## Fr2LuAgBr6 (Fm-3m), +1.5% uniaxial strain along [110]
B1WC results
remark: doubtful: the step to a band edge, which was taken from another method's bands, may not hold here
computed band gap: 3.99 eV

## tetragonal K2SrIn (P4/mmm)
r²SCAN+SOC results
formation energy: 0.10 eV per atom

## orthorhombic NiPd5GeSi2 (Amm2)
r2SCAN meta-GGA results
volume: 14.0 Å³ per atom

## BaLaCuS4 (I4mm)
HSE06 hybrid DFT results
elastic constant C33: 114.9 GPa
elastic constant C44: 35.40 GPa
Poisson's ratio (Hill average): 0.382
longitudinal speed of sound in a polycrystal: 4.368 km/s
transverse speed of sound in a polycrystal: 1.908 km/s
elastic Debye temperature: 227.9 K

## monoclinic CaPb3Te2Br4 (Pm)
rVV10 results
formation energy: -1.16 eV per atom

## SrPb4Se5 (Immm)
GGA-PBEsol results
remark: doubtful
mean electronic relative permittivity: 16.02
long-wavelength refractive index (mean over directions): 4.002

## LaPtGe3 (I4mm)
r2SCAN meta-GGA results
phonon-limited resistivity at 300 K: 19.6 μΩ cm

## tetragonal ScZr3Ge2 (P-4m2)
HSE03 results
computed band gap: 0.00 eV